First-principles data

zinc tin arsenide (space group R3m) / r2SCAN+rVV10 / vibrational free energy (200 K): 1 meV/atom